| crystal | space group | method | calculated E<sub>gap</sub> [eV] |
|---|---|---|---|
| Si5Ge | I-4m2 | HSE06 hybrid DFT | 1.14 |